{"compound": "gaseous Ru(OH)4", "system": "name: tetrahydroxoruthenium", "method": "ωB97M-V//ωB97X-D3(BJ)", "ground-state spin multiplicity": 1}
{"compound": "gaseous MoCl2Br3⁻", "system": "anion of: tribromodichloromolybdenum", "method": "ωB97M-V//ωB97X-D3(BJ)", "ground-state spin multiplicity": 3}